[r2SCAN meta-GGA] La2GaSn2 (Pmc21): formation enthalpy = -0.8 eV atom⁻¹
[r2SCAN+rVV10] La8Mg3Al2Si7 (Pm): formation enthalpy = -0.7 eV atom⁻¹
[r2SCAN+rVV10] La2O2Br (R-3m): formation enthalpy = -3.1 eV atom⁻¹
[r2SCAN+rVV10] tin(IV) oxide (SnO2) (Pnma): formation enthalpy = -1.8 eV atom⁻¹; vs expt.: SnO2 (rutile, P42/mnm): formation enthalpy -138.8 kcal/mol, or -2.006 eV/atom
[optB86b-vdW] Si2O2NF (Cc): formation enthalpy = -2.4 eV atom⁻¹
[r2SCAN+U] monocalcium ferrite (CaFe2O4) (C2221): formation enthalpy = -2.1 eV atom⁻¹; vs expt.: CaFe2O4 (Pnma): formation enthalpy -1530.9 kJ/mol (298 K)
[r2SCAN meta-GGA] V2HfS4 (P21212): formation enthalpy = -1.5 eV atom⁻¹
[BEEF-vdW] In2FeZr6 (P-62m): formation enthalpy = -0.2 eV atom⁻¹
[DFT (PBE)] ZrPdAuSi2 (I-4m2): formation enthalpy = -0.6 eV atom⁻¹
[r2SCAN meta-GGA] Cs2HfS3 (C2/m), no spin: formation enthalpy = -1.6 eV atom⁻¹
[r2SCAN+U] strontium chromate(VI) (SrCrO4) (P6222): formation enthalpy = -2.4 eV atom⁻¹; vs expt.: SrCrO4 (monoclinic, P21/c): formation enthalpy -1435 kJ/mol
[DFT (PBE)] TiZrAs (I4/mmm): formation enthalpy = -1.0 eV atom⁻¹
[r2SCAN meta-GGA] LiV2O4 (C2/m): formation enthalpy = -2.6 eV atom⁻¹
[r2SCAN+rVV10] Rb2NaTmCl6 (Fm-3m): formation enthalpy = -2.5 eV atom⁻¹
[r2SCAN+rVV10] W2Cs3I9 (R3m): formation enthalpy = -0.8 eV atom⁻¹
[DFT (PBE)] Ga6Ce (P4/nbm): formation enthalpy = -0.3 eV atom⁻¹